First-principles data

crystal & symmetry & case & method & remark & surface formation energy [J/m²] \\
\hline
Zn₂GeTe₄(101) & I4̄2m & 5.3 Å thick layer & PBEsol & - & 0.27 \\
IrRh₂Pt(110) & P4/mmm & 9.6 Å thick layer & TM & doubtful: it includes the strain energy of another functional's geometry & 3.07 \\
Ba3Au4 & Immm & (010) surface, 11.7 Å film & PBEsol & - & 0.63 \\
ScZr3Cu4 & P4/mmm & (110) surface, 11.3 Å film & SevenNet-0 (machine-learned potential) & - & 1.31 \\
CuZnAs(112̄0) & P6₃mc & 6.2 Å thick layer & r2SCAN+SOC & doubtful: it includes the strain energy of another functional's geometry & 0.68 \\
TaZn8 & I4/mmm & (100) surface, 12.3 Å film & HSE06 & doubtful: it includes the strain energy of another functional's geometry & 0.82 \\
K₂MnHgCl₆(110) & P1̄ & 7.2 Å thick layer & HSE06 & not the ground state & 0.03 \\
Ga₃NPSb(010) & Cm & 7.5 Å thick layer & MACE-MPA-0 (machine-learned potential) & - & 0.41 \\